{"formula": "CuSc0.1In0.9O2", "sg": "R-3m, rhombohedral", "case": "random solid solution", "xc": "hybrid DFT (HSE06)", "calculated SOC-corrected band gap [eV]": 1.86, "smallest direct gap among the calculated k-points [eV]": 4.42, "calculated band gap bowing parameter [eV]": 0.64}